r2SCAN+rVV10 predicts that the band of the skeletal bend at Al bonded to four N (mixed with the antisymmetric Al-N stretch of N bonded to three Al and Si; skeletal bend at Si bonded to three C and N; the lower in wavenumber of 2 such; one mode per cell) at the reacting site after the step SiMe3(NMe2) → SiMe3* + NMe2* on bare AlN(10-10) (computational cell 0.9 nm² in area) (remark: the product may have lower forms) has a contrib. of named motion to band of 25 %. HSE06 gives Cu on In's site with added H near the interface of amorphous Al2O3 on bixbyite In2O3(001) (3.7 Å into the bixbyite In2O3 from interface 1) (remark: one site in one model) a net magnetic moment (spin only) in charge state -1 of 0.00 μ_B. LAK ΔSCF on r2SCAN geometries gives an O atom (neighbours In at 2.08 Å (which has 6 O), In at 2.18 Å (6 O), In at 2.26 Å (6 O), In at 2.63 Å (5 O); 2.6 Å from the defect) at an O vacancy (charge 0; the missing O was bonded to 2 In and 1 Zn; nearest metals In at 1.7 Å, In at 1.9 Å, Zn at 2.1 Å, In at 3.4 Å and In at 3.5 Å) in amorphous 10:1:1 indium-gallium-zinc oxide (remark: not checked against measurements; a learned potential made the glass; it may ionize in a larger cell) an EB(O 1s) − ⟨EB(O 1s, defect-free film)⟩ of -0.40 eV. ωB97M-V//ωB97X-D3(BJ) predicts that gaseous GeFBr3 (name: tribromofluorogermane) has a vertical IE of 11.18 eV. PBEsol on HSE06 geometries gives the H-vacancy pair (H_i–V_Zn) in IGZO (InGaZnO4) in P2/m (Ga and Zn ordered in rows, charge 0, spin 1/2, about C1 symmetry, nucleus: Ga with 4 O at 1.82 to 1.88 Å, 2.69 Å from the atom with the most spin) (remark: this charge is never the stable one; the isotropic part lacks core polarization) an isotropic hf interaction constant a of ⁶⁹Ga of -22.6 MHz and an axial hyperfine coupling constant b of ⁶⁹Ga (with A∥ = a + 2b) of 0.35 MHz. r2SCAN+rVV10 predicts that a superlattice built from repeated rutile TiO2/GeO2 (100) bilayers (alternating layers 3 and 3 cation planes thick, mechanically free) (remark: not checked against measurements) has a relative energy vs. 0.5 rutile TiO2 + 0.5 rutile GeO2 of 13.6 meV per formula unit. PBEsol on r2SCAN geometries predicts that one impact of a neutral 15 eV He atom on bare (100) face of W (incident along the normal, on a line that passes 1.86 Å from W at the top and 1.99 Å from W at the top, slab at 0 K, at the moment of the greatest force on the projectile) (remark: not checked against measurements; one trajectory, not a mean) has a potential energy with respect to the substrate at rest and the projectile at infinite separation of 13.54 eV. optB88-vdW on rev-vdW-DF2 geometries predicts that an ordered monolayer of the amine C12H27N (R-NH2 → RNH2*, R = dodecyl) on bare monoclinic HfO2(001) substrate (molecular coverage 2.53 nm⁻², 2 per periodic cell) (remark: this kind of calculation missed its lab check; such changes were mostly too negative; includes a rearrangement of the surface) has a work function shift ΔΦ on coating (vacuum-level step, excluding band bending) of -1.62 eV. RPBE on rescaled rev-vdW-DF2 geometries predicts that Ir in place of one Ru atom 4.3 Å below the Al-terminated RuAl(100) surface (remark: the same calculation in rev-vdW-DF2 missed its lab check on pure metals; run without spin, though it may be magnetic) has a substitution energy of Ir for Ru relative to bulk Ir and bulk Ru of -0.84 eV. ωB97X-D3(BJ) gives the transition state of the gas-phase ligand exchange SiH2Cl2 + BH3 → SiH3Cl + BH2Cl (singlet path) an unsigned imaginary frequency νi of 197 cm⁻¹, a Si···B separation in the additional bonding contact between the reactants of 2.26 Å, a MBO of the extra Si–B bond between the two reactants of 0.29 and a Σq_Hirshfeld (atoms of reactant 1) of 0.11 e. r2SCAN+rVV10 predicts that a lone N ad-atom on Mo(110) (remark: this method missed its lab check on barriers) has an Ed (hopping, easiest direction) of 0.794 eV. HSE06 ΔSCF on r2SCAN geometries gives an In atom (neighbours O at 2.13, 2.13, 2.14 and 2.22 Å; H at 1.75 Å; nearest metal In at 3.31 Å; 1.75 Å from the defect) at interstitial H (charge -1; as H on metal; nearest metals In at 1.8 Å, Ga at 2.7 Å, In at 2.9 Å, Ga at 3.3 Å and Ga at 3.7 Å) in amorphous 2:2:1 indium-gallium-zinc oxide (remark: not checked against measurements; a learned potential made the glass; usually not the lowest form at this charge; includes a lasting rearrangement of the glass; without the cell's charged background, about 0.2 eV higher per unit of positive charge) an EB(In 3d) − ⟨EB(In 3d, defect-free film)⟩ of -0.68 eV. scalar-relativistic PBE0 predicts that the S + Nb system (two neutral atoms in free space) (lowest-energy electronic solution found, vs. two non-interacting atoms) (remark: not checked against measurements) has an interaction energy ΔE_int at 1.1 Å of 71.28 eV, an interaction energy ΔE_int at 1.2 Å of 45.10 eV, an interaction energy ΔE_int at 1.3 Å of 27.58 eV, an interaction energy ΔE_int at 1.4 Å of 15.84 eV, an interaction energy ΔE_int at 1.5 Å of 7.927 eV and an interaction energy ΔE_int at 1.6 Å of 2.624 eV. RPBE + transition-state theory with a kT/h prefactor predicts that threefold-coordinated Si atom bonded to two N and one O, close to the Si2N2O/Si(001) interface (3.4 Å into the amorphous Si2N2O from interface 2, total charge 0, reaction: Si• + H2 → Si-H + H) (remark: one path at one site in one model; the released atom ends up bonded, not free; not checked against measurements) has a log10 kf (kf in s⁻¹, ZPE-corrected) at 125 °C of 3.0 and a log10 kf (kf in s⁻¹, ZPE-corrected) at 400 °C of 7.3. harmonic transition-state theory on optB88-vdW//rev-vdW-DF2 gives the reaction HCl* → Cl* + H* on Ni/Si-terminated NiSi(111) precovered with 3.5 Cl per nm² (slab area 1.16 × 10⁻¹⁴ cm² per cell) (remark: the same calculation in rev-vdW-DF2 missed its lab check on clean surfaces' barriers) a decadic logarithm of the forward rate coefficient in s⁻¹ at 200 °C of 8.9, a decadic logarithm of the forward rate coefficient in s⁻¹ at 300 °C of 9.4, a decadic logarithm of the forward rate coefficient in s⁻¹ at 400 °C of 9.8 and a decadic logarithm of the reactive sticking coefficient at 300 °C in the absence of blocking by the layer of -2.4. r2SCAN predicts that an O atom (of a hydroxyl; neighbours In at 2.32 Å (which has 6 O), In at 2.34 Å (6 O), In at 2.36 Å (6 O); H at 0.972 Å; 0.97 Å from the defect) at interstitial H (charge +1; as a hydroxyl; nearest metals In at 2.6 Å, In at 2.6 Å, In at 2.7 Å, In at 3.1 Å and In at 3.3 Å) in amorphous 3:1:2 indium-gallium-zinc oxide (remark: such values missed their lab check; a learned potential made the glass) has a C_Q(¹⁷O) of -5.68 MHz and an electric field gradient asymmetry parameter of 0.43. scalar-relativistic Hartree-Fock predicts that the Cl + W system (two neutral atoms in free space) (lowest-energy spin-unrestricted solution found) (remark: unlike r2SCAN's) has a net number of unpaired spins at a separation of 1.4 Å of 3 and a net number of unpaired spins at a separation of 1.6 Å of 5. PBE0-D3(BJ)//ωB97X-D3(BJ) gives the gas-phase DEA reaction AuI2 + e⁻ → AuI + I⁻ (remark: not checked against measurements; includes a large, rough spin-orbit shift) a 0 K thermochemical threshold energy of -0.91 eV. PBEsol on HSE06 geometries predicts that the H-Fe pair (H_i–Fe_i) in silicon (Si) (charge +2, spin 3/2, about Cs symmetry, nucleus: Si with 4 Si at 2.35 to 2.39 Å and 1 Fe at 2.81 Å, 2.81 Å from the atom with the most spin) (remark: the isotropic part lacks core polarization) has a ²⁹Si isotropic hyperfine coupling constant of -4.50 MHz and a b(²⁹Si) (A∥ = a + 2b) of 0.63 MHz. PBEsol + Landauer transport gives Ti solute at the fcc Cu Σ7 (321)[-111] STGB (occupying Cu lattice sites, 4.18 solutes per nm²) (remark: the same calculation in r2SCAN missed its lab check on pure metals' clean boundaries; the solute changed the boundary's structure; may not be converged) a change in specific resistance relative to the clean grain boundary of 0.394 fΩ m², a RA product of 0.549 fΩ m², a mean electron reflectivity of 38.6 % and a specific Landauer conductance (per unit area) of 0.7034 ×10¹⁵ S/m². transition-state theory on ωB97M-V//r2SCAN+rVV10 gives the reaction N-H* + GaMe3 → N-GaMe2* + CH4 (first ligand exchange) on GaN(10-10) with Ga-NH2 and N-H surface groups, one on each top Ga and N atom (slab model with a 0.99 nm² lateral cell) (remark: r2SCAN+rVV10 missed its lab check on barriers; a higher saddle may lie on the way) a common logarithm of the rate constant in s⁻¹ for the adsorbed reactant to cross the barrier at 100 °C of -7.7, a common logarithm of the rate constant in s⁻¹ for the adsorbed reactant to cross the barrier at 200 °C of -3.4, a common logarithm of the rate constant in s⁻¹ for the adsorbed reactant to cross the barrier at 300 °C of -0.6 and a common logarithm of the rate constant in s⁻¹ for the adsorbed reactant to cross the barrier at 400 °C of 1.4. r2SCAN molecular dynamics gives the nitrogen recoil atom in silicon nitride (Si3N4) (β-Si3N4 structure, PKA off the threefold axes with 3 Si neighbors, 182-atom supercell, 0 K, recoil direction [-0.03 -0.1 0.13 1], 60° from the direction to a bonded neighbor, impact parameter 0.3 Å with the Si atom 3.4 Å ahead, single trajectory, PKA energy 56.3 eV) a kinetic energy of the primary knock-on atom at 2.43 fs of 51.92 eV, a kinetic energy of the primary knock-on atom at 3.67 fs of 48.90 eV, a kinetic energy of the primary knock-on atom at 5.37 fs of 44.53 eV, a kinetic energy of the primary knock-on atom at 7.62 fs of 38.50 eV, a kinetic energy of the primary knock-on atom at 11.89 fs of 3.70 eV and a kinetic energy of the primary knock-on atom at 17.38 fs of 8.34 eV. ωB97M-V//ωB97X-D3(BJ) predicts that gaseous Ta(NtBu)(NMe2)3 (name: (tert-butylimido)tris(dimethylamido)tantalum) (remark: the ion is at best metastable) has a Ta 5d character of the excess-electron orbital in the relaxed anion of 72 %, a Ta 6s character of the excess-electron orbital in the relaxed anion of 10 %, a N 2p character of the excess-electron orbital in the relaxed anion of 6 % and a root-mean-square radius of the excess electron's orbital at the optimized anion geometry of 1.8 Å. rev-vdW-DF2 gives CCHCO* → CHC* + CO* on Ni(111) (remark: this method missed its lab check) an activation energy from the adsorbed reactant of 0.47 eV. B2GP-PLYP-D3(BJ)//ωB97X-D3(BJ) gives gaseous GaMe2(dmae) (name: (2-dimethylaminoethoxo)dimethylgallium) (remark: not checked against measurements) a vertical IE of 8.52 eV and an adiabatic IP of 7.88 eV. HSE06 on r2SCAN+rVV10 geometries predicts that indium-doped GaN, rocksalt phase, doping level 4.17% of cation sites (unstressed, disorder represented by a single Ga46In2N48 quasirandom cell) (remark: the same calculation in r2SCAN+rVV10 missed its lab check) has a ΔE vs. wurtzite (B4) of 943.1 meV per formula unit. B2GP-PLYP-D3(BJ)//ωB97X-D3(BJ) gives gaseous PtCl2 (name: platinum dichloride) (remark: the singlet is spin-contaminated, so the true gap is probably about twice this) a singlet energy relative to the triplet (without ZPE) of 0.27 eV. B2GP-PLYP-D3(BJ)//ωB97X-D3(BJ) gives the gas-phase dissociative electron attachment e⁻ + ZnH(hmds) → ZnH + hmds⁻ (hmds: bis(trimethylsilyl)amido) (remark: not checked against measurements) a 0 K thermochemical threshold energy of 1.54 eV. r2SCAN+rVV10 gives Ga-doped wurtzite ZnO with Ga on 8.33% of cation sites and charge-compensating vacancies on 4.17% of cation sites (unstressed, disorder represented by a single Zn42Ga4O48 quasirandom cell) an effective CN of Zn of 4.0, a mean interatomic distance from Zn to its bonded neighbors of 1.964 Å, an effective CN of Ga of 3.9, a mean interatomic distance from Ga to its bonded neighbors of 1.854 Å, an effective CN of O of 3.8 and a mean interatomic distance from O to its bonded neighbors of 1.951 Å. r2SCAN on r2SCAN+rVV10 geometries gives a Sc atom (bonded to 15 C) of gaseous tris(methylcyclopentadienyl)scandium (Sc(MeCp)3) (free gas-phase molecule) a Sc Bader charge (ground state) of 1.77 e and a QTAIM charge of Sc in the presence of the core hole, including the hole's charge of 1.60 e. rev-vdW-DF2//r2SCAN+rVV10 gives the reaction AsH3(g) → AsH2* + H* (dissociative adsorption; AsH2 goes to the In atom and H to the P atom) at the two atoms of one dimer (bare In and bare P) on clean InP(001)-(2×4) with surface heterodimers (slab model with a 2.77 nm² lateral cell) (remark: not checked against measurements) a pre-reaction adsorption energy, negative when bound of -0.40 eV and a ΔE_rxn from the separated reactants to the product of -0.91 eV. rev-vdW-DF2 predicts that the band of the rock of CH3 bonded to C (mixed with the rock of CH3 bonded to N; rock of CH2 bonded to C and N; the highest in wavenumber of 4 such; one mode per cell) at the reacting site after the step O-H* + Hf(NEtMe)4 → O-Hf(NEtMe)3* + HNEtMe on a-SiO2 with 4.1 surface OH sites per nm² (computational cell 1.5 nm² in area) (remark: not checked against measurements; one small patch, and a learned potential made the glass; the product may have lower forms) has an absolute IR intensity A per cell (E-field perpendicular to the surface) of 12 km/mol.